DFT results

With r2SCAN, we obtain for LaGaO3 [Pm-3m] a polycrystalline shear modulus in the Voigt-Reuss-Hill approximation of 119.3 GPa, a modulus of elasticity (Hill average) of 299.8 GPa, a stiffness matrix element C11 of 353.2 GPa, a stiffness matrix element C12 of 131.5 GPa and a stiffness matrix element C44 of 125.2 GPa.

Calculations on the cesium tungsten sulfide CsW₂S₆ [#227] with PET-MAD-S 1.6 (machine-learned potential) yield a polycrystalline shear modulus in the Voigt-Reuss-Hill approximation of 43.15 GPa, a modulus of elasticity (Hill average) of 108.9 GPa, a stiffness matrix element C11 of 126.3 GPa, a stiffness matrix element C12 of 51.47 GPa and a stiffness matrix element C44 of 47.47 GPa.

Calculations on Ga₆P₅As [#21] with PET-OMAD-S (machine-learned potential) yield a polycrystalline shear modulus in the Voigt-Reuss-Hill approximation of 43.51 GPa and a modulus of elasticity (Hill average) of 109.4 GPa.

With PBEsol, we obtain for GaBP2 [P-4m2] a polycrystalline shear modulus in the Voigt-Reuss-Hill approximation of 83.70 GPa, a modulus of elasticity (Hill average) of 202.7 GPa, a stiffness matrix element C11 of 233.0 GPa, a stiffness matrix element C12 of 35.03 GPa and a stiffness matrix element C13 of 72.58 GPa.

Calculations on spinel MgRh₂O₄ with PBEsol yield a polycrystalline shear modulus in the Voigt-Reuss-Hill approximation of 50.49 GPa, a modulus of elasticity (Hill average) of 138.9 GPa, a stiffness matrix element C11 of 237.3 GPa, a stiffness matrix element C12 of 161.3 GPa and a stiffness matrix element C44 of 61.05 GPa.

Calculations on Ta3NbNi8 [P3m1] with PET-OMat-S (machine-learned potential) yield a polycrystalline shear modulus in the Voigt-Reuss-Hill approximation of 77.24 GPa, a modulus of elasticity (Hill average) of 206.8 GPa, a stiffness matrix element C11 of 327.5 GPa, a stiffness matrix element C12 of 156.3 GPa, a stiffness matrix element C13 of 153.5 GPa and a stiffness matrix element C33 of 344.2 GPa.

With MACE-MPA-0+D3(BJ) (machine-learned potential), we obtain for Mg₄HfSiO₈ [#216] a polycrystalline shear modulus in the Voigt-Reuss-Hill approximation of 72.16 GPa, a modulus of elasticity (Hill average) of 187.8 GPa, a stiffness matrix element C11 of 241.0 GPa, a stiffness matrix element C12 of 115.4 GPa, a stiffness matrix element C44 of 79.17 GPa and a ν (Hill average) of 0.301.

Calculations on Ir4GeSi3 [Pmc21] with SevenNet-0 (machine-learned potential) yield a polycrystalline shear modulus in the Voigt-Reuss-Hill approximation of 28.31 GPa and a modulus of elasticity (Hill average) of 79.24 GPa.